H_i defect in amorphous In-Ga-Zn oxide, cation ratio In:Ga:Zn = 1:2:1, 171-atom sample no. 6; HSE06 (relaxed in HSE06) + transition-state theory with r2SCAN prefactors (remark: a learned potential made the glass; the activation energy is too high, to judge by measurements); log10 of the defect's diffusivity in cm²/s (at 300 °C, Fermi level at the conduction band minimum, with trapping at charge -1) -12.2; log10 of the defect's diffusivity in cm²/s (at 400 °C, Fermi level at the conduction band minimum, with trapping at charge -1) -10.6
O-vacancy defect in a-In-Ga-Zn-O of metal composition In:Ga:Zn = 3:1:2 (atomic), mean over samples; HSE06 + transition-state theory with r2SCAN prefactors (remark: a learned potential made the glass; not checked against measurements); log10 of the defect's diffusivity in cm²/s (at 100 °C, Fermi level at the conduction band minimum, with trapping at charge 0) -20.6; log10 of the defect's diffusivity in cm²/s (at 200 °C, Fermi level at the conduction band minimum, with trapping at charge 0) -16.5; log10 of the defect's diffusivity in cm²/s (at 300 °C, Fermi level at the conduction band minimum, with trapping at charge 0) -13.9; log10 of the defect's diffusivity in cm²/s (at 400 °C, Fermi level at the conduction band minimum, with trapping at charge 0) -12.0
oxygen vacancy in amorphous mixed Ga–Zn oxide, metal ratio Ga:Zn = 1:5, 150-atom sample no. 3; HSE06 + transition-state theory with r2SCAN prefactors (remark: a learned potential made the glass; not checked against measurements); log10 of the defect's diffusivity in cm²/s (at 100 °C, Fermi level at the conduction band minimum, with trapping at charge 0) -32.7; log10 of the defect's diffusivity in cm²/s (at 200 °C, Fermi level at the conduction band minimum, with trapping at charge 0) -26.2; log10 of the defect's diffusivity in cm²/s (at 300 °C, Fermi level at the conduction band minimum, with trapping at charge 0) -21.9; log10 of the defect's diffusivity in cm²/s (at 400 °C, Fermi level at the conduction band minimum, with trapping at charge 0) -19.0
an O vacancy in amorphous In-Ga oxide (In:Ga = 1:1), 180-atom sample no. 7; HSE06 (relaxed in HSE06) + transition-state theory with r2SCAN prefactors (remark: a learned potential made the glass; not checked against measurements; corrected for the glass's own relaxation); log10 of the defect's diffusivity in cm²/s (at 100 °C, Fermi level at the conduction band minimum, with trapping at charge 0) -19.6; log10 of the defect's diffusivity in cm²/s (at 200 °C, Fermi level at the conduction band minimum, with trapping at charge 0) -16.1; log10 of the defect's diffusivity in cm²/s (at 300 °C, Fermi level at the conduction band minimum, with trapping at charge 0) -13.8; log10 of the defect's diffusivity in cm²/s (at 400 °C, Fermi level at the conduction band minimum, with trapping at charge 0) -12.2
low-density amorphous InGaZnO4 (5.53 g/cm³) with an O vacancy, 168-atom sample no. 6; DD-PBE0 + transition-state theory with r2SCAN prefactors (remark: a learned potential made the glass; not checked against measurements); log10 of the defect's diffusivity in cm²/s (at 100 °C, Fermi level at the conduction band minimum, with trapping at charge 0) -32.4; log10 of the defect's diffusivity in cm²/s (at 200 °C, Fermi level at the conduction band minimum, with trapping at charge 0) -25.3; log10 of the defect's diffusivity in cm²/s (at 300 °C, Fermi level at the conduction band minimum, with trapping at charge 0) -20.7; log10 of the defect's diffusivity in cm²/s (at 400 °C, Fermi level at the conduction band minimum, with trapping at charge 0) -17.4
H_i defect in amorphous In-Ga-Zn oxide, cation ratio In:Ga:Zn = 2:1:2, 161-atom sample no. 4; r2SCAN + transition-state theory (remark: a learned potential made the glass; the activation energy is too high, to judge by measurements; corrected for the glass's own relaxation); log10 of the defect's diffusivity in cm²/s (charge +1, at 100 °C) -17.7; log10 of the defect's diffusivity in cm²/s (charge +1, at 200 °C) -14.4; log10 of the defect's diffusivity in cm²/s (charge +1, at 300 °C) -12.2; log10 of the defect's diffusivity in cm²/s (charge +1, at 400 °C) -10.7
oxygen vacancy in amorphous mixed In–Zn oxide, metal ratio In:Zn = 5:1, 174-atom sample no. 3; HSE06 (relaxed in HSE06) + transition-state theory with r2SCAN prefactors (remark: a learned potential made the glass; not checked against measurements; corrected for the glass's own relaxation); log10 of the defect's diffusivity in cm²/s (charge +2, at 100 °C) -19.1; log10 of the defect's diffusivity in cm²/s (charge +2, at 200 °C) -15.2; log10 of the defect's diffusivity in cm²/s (charge +2, at 300 °C) -12.6; log10 of the defect's diffusivity in cm²/s (charge +2, at 400 °C) -10.8
O-vacancy defect in a-In-Ga-Zn-O of metal composition In:Ga:Zn = 1:3:2 (atomic), 168-atom sample no. 2; HSE06 + transition-state theory with r2SCAN prefactors (remark: a learned potential made the glass; not checked against measurements); log10 of the defect's diffusivity in cm²/s (at 100 °C, Fermi level at the conduction band minimum, with trapping at charge 0) -27.3; log10 of the defect's diffusivity in cm²/s (at 200 °C, Fermi level at the conduction band minimum, with trapping at charge 0) -21.7; log10 of the defect's diffusivity in cm²/s (at 300 °C, Fermi level at the conduction band minimum, with trapping at charge 0) -18.1; log10 of the defect's diffusivity in cm²/s (at 400 °C, Fermi level at the conduction band minimum, with trapping at charge 0) -15.5
O-vacancy defect in a-In-Ga-Zn-O of metal composition In:Ga:Zn = 4:1:1 (atomic), 174-atom sample no. 6; HISS + transition-state theory with r2SCAN prefactors (remark: a learned potential made the glass; not checked against measurements); log10 of the defect's diffusivity in cm²/s (charge +2, at 100 °C) -20.6; log10 of the defect's diffusivity in cm²/s (charge +2, at 200 °C) -16.2; log10 of the defect's diffusivity in cm²/s (charge +2, at 300 °C) -13.4; log10 of the defect's diffusivity in cm²/s (charge +2, at 400 °C) -11.5
oxygen vacancy in amorphous mixed In–Zn oxide, metal ratio In:Zn = 1:5, 150-atom sample no. 6; r2SCAN + transition-state theory (remark: a learned potential made the glass; not checked against measurements); log10 of the defect's diffusivity in cm²/s (charge +2, at 100 °C) -15.5; log10 of the defect's diffusivity in cm²/s (charge +2, at 200 °C) -12.6; log10 of the defect's diffusivity in cm²/s (charge +2, at 300 °C) -10.8; log10 of the defect's diffusivity in cm²/s (charge +2, at 400 °C) -9.5
oxygen vacancy in amorphous mixed Ga–Zn oxide, metal ratio Ga:Zn = 1:2, 156-atom sample no. 6; r2SCAN + transition-state theory (remark: a learned potential made the glass; not checked against measurements); log10 of the defect's diffusivity in cm²/s (at 100 °C, Fermi level at the conduction band minimum, with trapping at charge 0) -19.0; log10 of the defect's diffusivity in cm²/s (at 200 °C, Fermi level at the conduction band minimum, with trapping at charge 0) -15.1; log10 of the defect's diffusivity in cm²/s (at 300 °C, Fermi level at the conduction band minimum, with trapping at charge 0) -12.6; log10 of the defect's diffusivity in cm²/s (at 400 °C, Fermi level at the conduction band minimum, with trapping at charge 0) -10.9
interstitial hydrogen in amorphous indium zinc oxide (In:Zn = 1:2), 156-atom sample no. 4; r2SCAN + transition-state theory (remark: a learned potential made the glass; the activation energy is too high, to judge by measurements); log10 of the defect's diffusivity in cm²/s (charge +1, at 100 °C) -16.6; log10 of the defect's diffusivity in cm²/s (charge +1, at 200 °C) -13.4; log10 of the defect's diffusivity in cm²/s (charge +1, at 300 °C) -11.3; log10 of the defect's diffusivity in cm²/s (charge +1, at 400 °C) -9.9
interstitial H in amorphous In-Ga-Zn oxide (In:Ga:Zn = 5:1:6), 162-atom sample no. 5; r2SCAN + transition-state theory (remark: a learned potential made the glass; the activation energy is too high, to judge by measurements); log10 of the defect's diffusivity in cm²/s (charge +1, at 100 °C) -15.9; log10 of the defect's diffusivity in cm²/s (charge +1, at 200 °C) -12.9; log10 of the defect's diffusivity in cm²/s (charge +1, at 300 °C) -10.9; log10 of the defect's diffusivity in cm²/s (charge +1, at 400 °C) -9.5
interstitial hydrogen in amorphous indium gallium oxide (In:Ga = 3:1), mean over samples; DD-PBE0 + transition-state theory with r2SCAN prefactors (remark: a learned potential made the glass; the activation energy is too high, to judge by measurements); log10 of the defect's diffusivity in cm²/s (at 100 °C, Fermi level at the conduction band minimum, with trapping at charge -1) -18.1; log10 of the defect's diffusivity in cm²/s (at 200 °C, Fermi level at the conduction band minimum, with trapping at charge -1) -14.6; log10 of the defect's diffusivity in cm²/s (at 300 °C, Fermi level at the conduction band minimum, with trapping at charge -1) -12.4; log10 of the defect's diffusivity in cm²/s (at 400 °C, Fermi level at the conduction band minimum, with trapping at charge -1) -10.8
H_i defect in amorphous In-Ga-Zn oxide, cation ratio In:Ga:Zn = 1:1:4, 156-atom sample no. 5; DD-PBE0 + transition-state theory with r2SCAN prefactors (remark: a learned potential made the glass; the activation energy is too high, to judge by measurements); log10 of the defect's diffusivity in cm²/s (charge +1, at 100 °C) -19.1; log10 of the defect's diffusivity in cm²/s (charge +1, at 200 °C) -15.1; log10 of the defect's diffusivity in cm²/s (charge +1, at 300 °C) -12.5; log10 of the defect's diffusivity in cm²/s (charge +1, at 400 °C) -10.7
oxygen vacancy in amorphous mixed Ga–Zn oxide, metal ratio Ga:Zn = 1:1, mean over samples; HSE06 + transition-state theory with r2SCAN prefactors (remark: a learned potential made the glass; not checked against measurements); log10 of the defect's diffusivity in cm²/s (at 100 °C, Fermi level at the conduction band minimum, with trapping at charge 0) -28.1; log10 of the defect's diffusivity in cm²/s (at 200 °C, Fermi level at the conduction band minimum, with trapping at charge 0) -22.2; log10 of the defect's diffusivity in cm²/s (at 300 °C, Fermi level at the conduction band minimum, with trapping at charge 0) -18.4; log10 of the defect's diffusivity in cm²/s (at 400 °C, Fermi level at the conduction band minimum, with trapping at charge 0) -15.8
an O vacancy in amorphous In-Ga-Zn oxide (In:Ga:Zn = 1:1:2), 162-atom sample no. 5; r2SCAN + transition-state theory (remark: a learned potential made the glass; not checked against measurements); log10 of the defect's diffusivity in cm²/s (at 100 °C, Fermi level at the conduction band minimum, with trapping at charge 0) -18.1; log10 of the defect's diffusivity in cm²/s (at 200 °C, Fermi level at the conduction band minimum, with trapping at charge 0) -14.6; log10 of the defect's diffusivity in cm²/s (at 300 °C, Fermi level at the conduction band minimum, with trapping at charge 0) -12.4; log10 of the defect's diffusivity in cm²/s (at 400 °C, Fermi level at the conduction band minimum, with trapping at charge 0) -10.8
H_i defect in amorphous In-Ga-Zn oxide, cation ratio In:Ga:Zn = 2:1:1, 171-atom sample no. 5; r2SCAN + transition-state theory (remark: a learned potential made the glass; the activation energy is too high, to judge by measurements); log10 of the defect's diffusivity in cm²/s (charge +1, at 100 °C) -21.9; log10 of the defect's diffusivity in cm²/s (charge +1, at 200 °C) -17.5; log10 of the defect's diffusivity in cm²/s (charge +1, at 300 °C) -14.7; log10 of the defect's diffusivity in cm²/s (charge +1, at 400 °C) -12.7
interstitial hydrogen in amorphous Ga2O3, 180-atom sample no. 5; r2SCAN + transition-state theory (remark: a learned potential made the glass; the activation energy is too high, to judge by measurements); log10 of the defect's diffusivity in cm²/s (at 100 °C, Fermi level at the conduction band minimum, with trapping at charge -1) -19.7; log10 of the defect's diffusivity in cm²/s (at 200 °C, Fermi level at the conduction band minimum, with trapping at charge -1) -15.8; log10 of the defect's diffusivity in cm²/s (at 300 °C, Fermi level at the conduction band minimum, with trapping at charge -1) -13.3; log10 of the defect's diffusivity in cm²/s (at 400 °C, Fermi level at the conduction band minimum, with trapping at charge -1) -11.5
H_i defect in amorphous In-Ga-Zn oxide, cation ratio In:Ga:Zn = 5:1:3, 168-atom sample no. 4; HSE06 (relaxed in HSE06) + transition-state theory with r2SCAN prefactors (remark: a learned potential made the glass; the activation energy is too high, to judge by measurements); log10 of the defect's diffusivity in cm²/s (charge +1, at 100 °C) -19.6; log10 of the defect's diffusivity in cm²/s (charge +1, at 200 °C) -16.0; log10 of the defect's diffusivity in cm²/s (charge +1, at 300 °C) -13.6; log10 of the defect's diffusivity in cm²/s (charge +1, at 400 °C) -11.9
an O vacancy in amorphous In-Ga-Zn oxide (In:Ga:Zn = 10:1:1), mean over samples; HSE06 + transition-state theory with r2SCAN prefactors (remark: a learned potential made the glass; not checked against measurements); log10 of the defect's diffusivity in cm²/s (charge +2, at 100 °C) -18.9; log10 of the defect's diffusivity in cm²/s (charge +2, at 200 °C) -15.2; log10 of the defect's diffusivity in cm²/s (charge +2, at 300 °C) -12.9; log10 of the defect's diffusivity in cm²/s (charge +2, at 400 °C) -11.3
H_i defect in amorphous In-Ga-Zn oxide, cation ratio In:Ga:Zn = 1:3:6, 154-atom sample no. 1; HSE06 (relaxed in HSE06) + transition-state theory with r2SCAN prefactors (remark: a learned potential made the glass; the activation energy is too high, to judge by measurements); log10 of the defect's diffusivity in cm²/s (at 100 °C, Fermi level at the conduction band minimum, with trapping at charge -1) -17.4; log10 of the defect's diffusivity in cm²/s (at 200 °C, Fermi level at the conduction band minimum, with trapping at charge -1) -14.0; log10 of the defect's diffusivity in cm²/s (at 300 °C, Fermi level at the conduction band minimum, with trapping at charge -1) -11.8; log10 of the defect's diffusivity in cm²/s (at 400 °C, Fermi level at the conduction band minimum, with trapping at charge -1) -10.3
oxygen vacancy (V_O) in a-In2O3, 180-atom sample no. 5; DD-PBE0 + transition-state theory with r2SCAN prefactors (remark: a learned potential made the glass; not checked against measurements); log10 of the defect's diffusivity in cm²/s (charge +2, at 100 °C) -17.1; log10 of the defect's diffusivity in cm²/s (charge +2, at 200 °C) -13.9; log10 of the defect's diffusivity in cm²/s (charge +2, at 300 °C) -11.7; log10 of the defect's diffusivity in cm²/s (charge +2, at 400 °C) -10.2
an O vacancy in amorphous In-Ga-Zn oxide (In:Ga:Zn = 3:2:1), 174-atom sample no. 6; HSE06 + transition-state theory with r2SCAN prefactors (remark: a learned potential made the glass; not checked against measurements); log10 of the defect's diffusivity in cm²/s (charge +2, at 100 °C) -19.4; log10 of the defect's diffusivity in cm²/s (charge +2, at 200 °C) -15.1; log10 of the defect's diffusivity in cm²/s (charge +2, at 300 °C) -12.3; log10 of the defect's diffusivity in cm²/s (charge +2, at 400 °C) -10.4
H_i defect in amorphous In-Ga-Zn oxide, cation ratio In:Ga:Zn = 3:1:1, 168-atom sample no. 5; DD-PBE0 + transition-state theory with r2SCAN prefactors (remark: a learned potential made the glass; the activation energy is too high, to judge by measurements; the highest saddle's energy is only estimated); log10 of the defect's diffusivity in cm²/s (charge +1, at 100 °C) -18.3; log10 of the defect's diffusivity in cm²/s (charge +1, at 200 °C) -14.5; log10 of the defect's diffusivity in cm²/s (charge +1, at 300 °C) -12.1; log10 of the defect's diffusivity in cm²/s (charge +1, at 400 °C) -10.4
H_i defect in amorphous In-Ga-Zn oxide, cation ratio In:Ga:Zn = 2:3:1, 174-atom sample no. 7; HSE06 + transition-state theory with r2SCAN prefactors (remark: a learned potential made the glass; the activation energy is too high, to judge by measurements); log10 of the defect's diffusivity in cm²/s (charge +1, at 100 °C) -19.2; log10 of the defect's diffusivity in cm²/s (charge +1, at 200 °C) -15.4; log10 of the defect's diffusivity in cm²/s (charge +1, at 300 °C) -13.0; log10 of the defect's diffusivity in cm²/s (charge +1, at 400 °C) -11.3
interstitial H in amorphous In-Ga-Zn oxide (In:Ga:Zn = 2:2:1), 168-atom sample no. 3; HSE06 + transition-state theory with r2SCAN prefactors (remark: a learned potential made the glass; the activation energy is too high, to judge by measurements); log10 of the defect's diffusivity in cm²/s (charge +1, at 100 °C) -18.3; log10 of the defect's diffusivity in cm²/s (charge +1, at 200 °C) -14.8; log10 of the defect's diffusivity in cm²/s (charge +1, at 300 °C) -12.6; log10 of the defect's diffusivity in cm²/s (charge +1, at 400 °C) -11.0
oxygen vacancy in amorphous mixed Ga–Zn oxide, metal ratio Ga:Zn = 5:1, 174-atom sample no. 1; HSE06 + transition-state theory with r2SCAN prefactors (remark: a learned potential made the glass; not checked against measurements; corrected for the glass's own relaxation; a lower path may be missing); log10 of the defect's diffusivity in cm²/s (charge +2, at 100 °C) -27.6; log10 of the defect's diffusivity in cm²/s (charge +2, at 200 °C) -22.1; log10 of the defect's diffusivity in cm²/s (charge +2, at 300 °C) -18.5; log10 of the defect's diffusivity in cm²/s (charge +2, at 400 °C) -16.1